InAl2Sb3 (space group P3m1) by LDA (remark: doubtful: it includes the strain energy of another functional's geometry) -> formation energy from the elements -0.10 eV atom⁻¹
NbPtSe2Te2 (space group Pm, #6) by r²SCAN+D3(BJ) -> formation energy from the elements -0.48 eV atom⁻¹
AgGeN (space group P6_3mc, #186) by MS2 (remark: doubtful: it includes the strain energy of another functional's geometry) -> formation energy from the elements 0.25 eV atom⁻¹
NbTaGe2 (space group P4/mmm) by LDA (remark: doubtful: it includes the strain energy of another functional's geometry) -> formation energy from the elements -0.04 eV atom⁻¹
SbPbAsO6 (space group P312, #149) by MACE-MPA-0 (machine-learned potential) -> formation energy from the elements -1.52 eV atom⁻¹
InSn3 (space group Fm-3m, #225) by LDA (remark: doubtful: it includes the strain energy of another functional's geometry) -> formation energy from the elements 0.03 eV atom⁻¹
TaIrCo2 (space group P4/mmm, #123) by PBE -> formation energy from the elements -0.39 eV atom⁻¹
TiNiAl2 (space group Pmn2_1, #31) by PET-OMat-S (machine-learned potential) -> formation energy from the elements -0.44 eV atom⁻¹
Ta2NS (space group Amm2, #38) by PBE -> formation energy from the elements -0.71 eV atom⁻¹
Ru2Al3 (space group I4/mmm) by r2SCAN (remark: doubtful: it includes the strain energy of another functional's geometry) -> formation energy from the elements -0.77 eV atom⁻¹
NbTiAlC (space group P-6m2, #187) by LDA (remark: doubtful: it includes the strain energy of another functional's geometry) -> formation energy from the elements -0.72 eV atom⁻¹
LiCaAlF6 (space group P-31c) by PBE -> formation energy from the elements -3.57 eV atom⁻¹
zinc-blende AlP by PBE+D3(BJ) -> formation energy from the elements -0.63 eV atom⁻¹ [experiment: formation enthalpy = -39.8 kcal/mol (298 K)]
YScPt2Ga10 (space group Pmmm) by optB88-vdW -> formation energy from the elements -0.51 eV atom⁻¹
CoPt3Ni2 (space group P2/m, #10) by PET-OMat-S (machine-learned potential) -> formation energy from the elements -0.10 eV atom⁻¹
W2MoCrN4 (space group P3m1, #156) by PBEsol -> formation energy from the elements -0.51 eV atom⁻¹
AgMgAsS3 (space group Cc, #9) by PBE -> formation energy from the elements -0.53 eV atom⁻¹
TiW2NbCo8 (space group R3m, #160) by PBE+rVV10L (remark: doubtful: it includes the strain energy of another functional's geometry) -> formation energy from the elements -0.11 eV atom⁻¹
Na2CdSnO4 (space group P-6m2) by PBEsol (remark: doubtful: it includes the strain energy of another functional's geometry) -> formation energy from the elements -1.40 eV atom⁻¹
Mg5Zn2S7 (space group Immm) by r2SCAN -> formation energy from the elements -1.39 eV atom⁻¹
Ta2W4CN5 (space group P3m1, #156) by revPBE (remark: doubtful: it includes the strain energy of another functional's geometry) -> formation energy from the elements -0.25 eV atom⁻¹
In4NP2As (space group R3m, #160) by MACE-MPA-0 (machine-learned potential) -> formation energy from the elements -0.04 eV atom⁻¹
NbW2MoO8 (space group Cmmm, #65) by r2SCAN (remark: doubtful: it includes the strain energy of another functional's geometry) -> formation energy from the elements -2.19 eV atom⁻¹
Al3PAsSb (space group P3m1, #156) by r2SCAN -> formation energy from the elements -0.48 eV atom⁻¹